Calculations on ordered In₀.₂₅Ga₀.₇₅Sb (space group #215) with PBE yield a mean atomic volume of 31.9 A^3/atom.

With PET-OMat-S+D3(BJ) (machine-learned potential), we obtain for ordered In₀.₅Ga₀.₅S₀.₅Te₀.₅ (space group #187) a mean atomic volume of 28.0 A^3/atom.